Zr3S2Te4 (space group P3m1, #156)
functional: r²SCAN+D3(BJ)
enthalpy of formation: -1.3 eV per atom

La3RhPt2In3 (space group P-62m, #189), (10-10) surface plane, 6.6 Å film
functional: r²SCAN+SOC
DOS near EF (about ±0.2 eV): 0.641 states/eV per atom

Pb8S4Te3Se, sheet
functional: r²SCAN
remark: doubtful
CBM depth below vacuum: 2.9 eV

CaBi2S4, neutral v_S defect (6-fold site) in a sheet, 28-atom cell, from the pure elements
functional: PET-OMat-S (machine-learned potential)
defect formation energy: 2.8 eV